{"compound": "Ca2Mg2OF6", "space_group": "Pmmn", "system": "-1% biaxial strain in the (001) plane", "method": "PBE+D3(BJ)", "average electron effective mass [m_0]": 0.51}